Computed values

crystal & case & method & remark & ⁷¹Ga quadrupole coupling constant (C_Q) [MHz] \\
\hline
amorphous-phase Ga2O3 & Ga atom (bonded to 5 O; 3.92 Å from the defect) at an O vacancy (charge +2; the missing O was bonded to 3 Ga; nearest metals Ga at 2.1 Å, Ga at 2.4 Å, Ga at 3.0 Å, Ga at 3.2 Å and Ga at 3.5 Å) & HSE06 on r2SCAN geometries & such values missed their lab check; a learned potential made the glass; the structure isn't a minimum in HSE06; includes a lasting rearrangement of the glass & 10.2 \\